First-principles data

Q: What does LAK on r2SCAN geometries give for MgZnO2 (Pmc21) with 6.25% of the O sites occupied by H (2.6×10²¹ cm⁻³) (ordered alloy, periodic array of neutral dopants, site beside 2 Mg and 2 Zn, at the undoped r2SCAN lattice, site symmetry m, no spin-orbit coupling) (remark: the same calculation in HSE06 missed its lab check; another form is close in energy, and other methods may prefer it)?
A: The optical effective mass of the conduction electrons is 0.719 mₑ and the unscreened plasma energy ħω_p is 2.25 eV.